Simulation summary

formula, space group, case, method, remark, result, measured
Mg-Ti co-doped wurtzite GaN with 16.7% Mg and 16.7% Ti on the cation sites, -, "relaxed lattice parameters and positions (zero stress), one Ga32Mg8Ti8N48 SQS, no configurational averaging", DFT (PBEsol), not checked against measurements, unit-cell parameter a 3.233 Å; c-axis lattice constant 5.184 Å, -
rutile TiO2 with 1 Zn for Ti and 2 F for O in 8 formula units, -, "lowest arrangement found, stress-free, space group C2/m, the ideal rutile cell's axes a ≤ b", DFT-LDA, not checked against measurements, cell parameter a 4.574 Å; unit-cell edge length b 4.574 Å; c lattice parameter 2.935 Å; cell volume per formula unit 30.69 Å3; greatest deviation of any interaxial angle from 90° 1.4 °, -
polar orthorhombic (Pca21) ZrO2 with Ca on 3.12% of the cation sites and compensating vacancies on 1.56% of the O sites, -, "(111) epitaxial film, +3% biaxial strain, alloy modeled by one Zr31CaO63 SQS", r2SCAN meta-GGA, not checked against measurements, unit-cell parameter a 5.352 Å; cell parameter b 5.141 Å; c-axis lattice constant 5.156 Å, -
Ruddlesden–Popper (RP) compound Sr2TiO4, -, "(001) film clamped to the lattice of SrRuO3, space group I4/mmm, the ideal Ruddlesden-Popper cell's axes a ≤ b", DFT (PBEsol), not checked against measurements, cell parameter a 3.900 Å; unit-cell edge length b 3.900 Å; c lattice parameter 12.438 Å; cell volume per formula unit 94.60 Å3; average bond angle at the anions bridging octahedra 180.0 °, -
"TiO2:Sc (rutile, 2 Sc_Ti + 1 V_O in 8 f.u.)", -, "lowest-energy configuration found, (001) film under 0% biaxial strain, space group Imm2, ideal rutile axes with a ≤ b", DFT-LDA, not checked against measurements, cell parameter a 4.598 Å; unit-cell edge length b 4.598 Å; c lattice parameter 3.025 Å; cell volume per formula unit 31.92 Å3; greatest deviation of any interaxial angle from 90° 3.3 °, -
"GaN (wurtzite), La content 33.3% of cation sites", -, "(0001) epitaxial film, +2% biaxial strain, alloy modeled by one Ga32La16N48 SQS", r²SCAN+rVV10, not checked against measurements, unit-cell parameter a 3.500 Å; c-axis lattice constant 5.411 Å, -
coherent rutile TiO2/SnO2 multilayer with periodic (100) stacking, -, "alternating blocks of 5 and 1 cation layers, unstressed cell, P2/m, crystallographic axes of ideal rutile", r²SCAN+rVV10, not checked against measurements; the rutile cell can't hold a distortion that may lower it, cell parameter a 4.618 Å; unit-cell edge length b 4.610 Å; c lattice parameter 2.991 Å; cell volume per formula unit 31.84 Å3, -
polar orthorhombic (Pca21) HfO2 with Ti on 12.5% of the cation sites, -, "(001) film at -2% biaxial strain, one quasi-random Hf28Ti4O64 cell", r2SCAN meta-GGA, not checked against measurements, unit-cell parameter a 5.134 Å; cell parameter b 4.890 Å; c-axis lattice constant 5.090 Å, -
D019 Mg0.25Cd0.75, -, -, r2SCAN meta-GGA, -, a-axis lattice constant 6.263 Å; c lattice constant 4.950 Å, "a = 6.23, c = 5.05 Å (DO19)"
layered hexagonal (held flat) AlN with Sc on 4.17% of the cation sites, -, "stress-free, one quasi-random Al46Sc2N48 cell", r²SCAN+rVV10, -, unit-cell parameter a 3.308 Å; c-axis lattice constant 4.151 Å, -
"Sc-substituted GaN in the layered hexagonal phase, kept flat, with Sc at 29.2% cation-site occupancy", -, "relaxed lattice parameters and positions (zero stress), one Ga34Sc14N48 SQS, no configurational averaging", r2SCAN meta-GGA, -, unit-cell parameter a 3.436 Å; c-axis lattice constant 4.576 Å, -
zb-AlN:B with B on 4.17% of cation sites, -, "relaxed lattice parameters and positions (zero stress), one Al46B2N48 SQS, no configurational averaging", DFT (PBEsol), not checked against measurements, unit-cell parameter a 4.346 Å, -
"Al0.75Sc0.25N (wurtzite), Ga content 16.7% of cation sites", -, "(0001) epitaxial film, 0% biaxial strain, alloy modeled by one Al28Sc12Ga8N48 SQS", r²SCAN+rVV10, not checked against measurements, unit-cell parameter a 3.228 Å; c-axis lattice constant 5.052 Å, -
perovskite polymorph of SrTiO3, -, "(001) film clamped to the lattice of SrIrO3, space group Ima2, pseudocubic axes a ≤ b", r²SCAN+rVV10, not checked against measurements, cell parameter a 3.934 Å; unit-cell edge length b 3.934 Å; c lattice parameter 3.869 Å; cell volume per formula unit 59.87 Å3; average bond angle at the anions bridging octahedra 171.5 °, -
rs-AlN with 12.5% Zr and 4.17% charge-compensating vacancies on the cation sites, -, "relaxed lattice parameters and positions (zero stress), one Al40Zr6N48 SQS, no configurational averaging", r2SCAN meta-GGA, not checked against measurements, unit-cell parameter a 4.142 Å, -
Zn-Ti co-doped wurtzite AlN with 16.7% Zn and 16.7% Ti on the cation sites, -, "(0001) epitaxial film, -3% biaxial strain, alloy modeled by one Al32Zn8Ti8N48 SQS", DFT (PBEsol), not checked against measurements, unit-cell parameter a 3.073 Å; c-axis lattice constant 5.153 Å, -
"GaN (wurtzite), In content 33.3% of cation sites", -, "(0001) epitaxial film, +1% biaxial strain, alloy modeled by one Ga32In16N48 SQS", r²SCAN+rVV10, not checked against measurements, unit-cell parameter a 3.328 Å; c-axis lattice constant 5.316 Å, -
Ga4Ti2Zr, "I4/mmm, no. 139", -, r2SCAN meta-GGA, -, a-axis lattice constant 6.524 Å; c lattice constant 5.440 Å, -
Sn3Pt2, "P63/mmc, no. 194", -, r2SCAN meta-GGA, -, a-axis lattice constant 4.370 Å; c lattice constant 13.059 Å, "a = 4.33, c = 12.96 Å (D5b)"
"Sc-doped polar orthorhombic (Pca2_1) HfO2 with Sc on 6.25% of cation sites, compensating vacancies on 1.56% and uncompensated vacancies on 3.12% of the O sites", -, "relaxed lattice parameters and positions (zero stress), one Hf30Sc2O61 SQS, no configurational averaging", r2SCAN meta-GGA, not checked against measurements, unit-cell parameter a 5.238 Å; cell parameter b 5.025 Å; c-axis lattice constant 5.056 Å, -
"ZnO (wurtzite), Mg content 25% of all cation sites, Mg in alternate (0001) layers only", -, unstrained Zn36Mg12O48 supercell, HSE06 hybrid DFT, not checked against measurements, unit-cell parameter a 3.255 Å; c-axis lattice constant 5.188 Å, -
Mg-Ti co-doped wurtzite GaN with 16.7% Mg and 16.7% Ti on the cation sites, -, "(0001) epitaxial film, -2% biaxial strain, alloy modeled by one Ga32Mg8Ti8N48 SQS", r2SCAN meta-GGA, not checked against measurements, unit-cell parameter a 3.170 Å; c-axis lattice constant 5.263 Å, -
Ce-doped polar orthorhombic Hf0.5Zr0.5O2 (Pca2₁) with Ce on 3.12% of cation sites, -, "relaxed lattice parameters and positions (zero stress), one Zr16Hf15CeO64 SQS, no configurational averaging", r²SCAN+rVV10, -, unit-cell parameter a 5.261 Å; cell parameter b 5.054 Å; c-axis lattice constant 5.078 Å, -
perovskite SrTiO3, -, "(111) film at +2% biaxial strain, space group P1, pseudocubic axes a ≤ b ≤ c", DFT-LDA, not checked against measurements; functionals give different space groups, cell parameter a 3.888 Å; unit-cell edge length b 3.889 Å; c lattice parameter 3.890 Å; cell volume per formula unit 58.77 Å3; average bond angle at the anions bridging octahedra 169.7 °; greatest deviation of any interaxial angle from 90° 1.3 °, -
Sr-Zr co-doped wurtzite GaN with 25% Sr and 25% Zr on the cation sites, -, "relaxed lattice parameters and positions (zero stress), one Ga24Sr12Zr12N48 SQS, no configurational averaging", DFT-LDA, not checked against measurements, unit-cell parameter a 3.466 Å; c-axis lattice constant 5.316 Å, -
polar orthorhombic (Pca21) Hf0.5Zr0.5O2 with Lu on 18.8% of the cation sites and compensating vacancies on 4.69% of the O sites, -, "relaxed lattice parameters and positions (zero stress), one Hf13Zr13Lu6O61 SQS, no configurational averaging", DFT (PBEsol), not checked against measurements; the polar phase is strongly distorted, unit-cell parameter a 5.228 Å; cell parameter b 5.073 Å; c-axis lattice constant 5.113 Å, -
rock-salt MgO, -, "(001) film at 0% biaxial strain, space group Fm-3m, pseudocubic axes a ≤ b", DFT-LDA, not checked against measurements, cell parameter a 4.162 Å; unit-cell edge length b 4.162 Å; c lattice parameter 4.162 Å; cell volume per formula unit 18.02 Å3, -
PdLaSb, "P63/mmc, no. 194", -, r2SCAN meta-GGA, "without dispersion, so weakly bound layers or chains may lie too far apart", a-axis lattice constant 4.625 Å; c lattice constant 8.285 Å, -
"anatase TiO2:Ga,Cl (1 Ga replacing Ti, 1 Cl replacing O, 16-formula-unit cell)", -, "most stable of the configurations tested, unstressed, P1 space group, axes in the ideal anatase setting with a ≤ b", r²SCAN+rVV10, not checked against measurements, cell parameter a 3.759 Å; unit-cell edge length b 3.810 Å; c lattice parameter 9.687 Å; cell volume per formula unit 34.69 Å3; greatest deviation of any interaxial angle from 90° 0.4 °, -
Si-doped polar orthorhombic HfO2 (Pca2₁) with Si on 6.25% of cation sites, -, "(001) epitaxial film, -3% biaxial strain, alloy modeled by one Hf30Si2O64 SQS", r²SCAN+rVV10, not checked against measurements, unit-cell parameter a 5.112 Å; cell parameter b 4.838 Å; c-axis lattice constant 5.133 Å, -
"Mg-doped polar orthorhombic (Pca2_1) Hf0.5Zr0.5O2 with Mg on 3.12% of cation sites, compensating vacancies on 1.56% and uncompensated vacancies on 3.12% of the O sites", -, "relaxed lattice parameters and positions (zero stress), one Zr16Hf15MgO61 SQS, no configurational averaging", r²SCAN+rVV10, not checked against measurements, unit-cell parameter a 5.222 Å; cell parameter b 5.036 Å; c-axis lattice constant 5.063 Å, -
perovskite polymorph of SrSnO3, -, "coherent (001) layer, biaxial misfit strain um = +2%, Pnma phase, pseudo-cubic axes ordered a ≤ b", DFT-LDA, not checked against measurements, cell parameter a 4.086 Å; unit-cell edge length b 4.086 Å; c lattice parameter 3.944 Å; cell volume per formula unit 65.85 Å3; average bond angle at the anions bridging octahedra 155.7 °, -